Calculations on V on Ru's site in amorphous Ru70Ta30 (mean over sites) with r2SCAN (remark: a learned potential made the glass) yield a QTAIM charge of V of 0.94 e, a volume of the Bader basin of V of 9.8 Å^3, a V magmom of 0 Bohr magnetons and a distance between V and the closest atom of 2.39 Å. With r²SCAN on r²SCAN+rVV10 geometries, we obtain for a V atom (in Cl2H2NV; bonded to N and 2 Cl, and to O of the surface) of the adsorbed product of the step O-VCl3* + NH3 → O-VCl2(NH2)* + HCl (earlier: VCl4 binds at O-H and loses Cl as HCl) on α-cristobalite SiO₂(101) slab with single (Q3) silanols at a coverage of 4.9 nm⁻² (adsorbed at a surface density of 0.61 × 10¹⁴ per cm²) (remark: the product may have lower forms; less sure, as electrons probably drifted into a level that the hole pulls down) a QTAIM charge of V in the presence of the core hole, including the hole's charge of 1.68 e, a spin moment on the vanadium atom in the core-hole final state of 1.43 Bohr magnetons and a screening electrons gained by the adsorbate with the core hole (Bader count, which overstates charge transfer) of 0.37. With r2SCAN, we obtain for substitutional V on the Ti site in amorphous TiB₂ (mean value over the sites sampled) (remark: a learned potential made the glass) a QTAIM charge of V of 1.11 e, a volume of the Bader basin of V of 9.9 Å^3, a V magmom of 0.2 Bohr magnetons and a distance between V and the closest atom of 2.19 Å. With r2SCAN, we obtain for V on Re's site in Re (P63/mmc) a q_Bader(V) of 1.09 e, a μ(V) of 0 Bohr magnetons, a relaxation volume of -0.9 Å^3 and a shortest vanadium-rhenium distance of 2.73 Å. Calculations on a vanadium atom occupying a Si lattice site in Ti₃SiC₂ (#194) with r2SCAN yield a q_Bader(V) of 0.06 e, a μ(V) of 1.54 Bohr magnetons, a relaxation volume of 4.2 Å^3, a shortest vanadium-titanium distance of 2.75 Å and a shortest vanadium-silicon distance of 2.84 Å. Calculations on a vanadium atom occupying a Nb lattice site in niobium carbide NbC (#225) with r2SCAN yield a q_Bader(V) of 1.54 e, a μ(V) of 1.04 Bohr magnetons, a relaxation volume of -3.5 Å^3 and a shortest vanadium-carbon distance of 2.17 Å.